Computed values

* TaVGe (space group P-62m), Cr substituting for V, 1 in 9: r2SCAN density of states within about 0.4 eV of the Fermi level 0.449 states/eV per atom, spin polarisation near the Fermi level -19.40 %, net spin moment of the cell 11.56 μB, largest spin moment on one atom 2.666 μB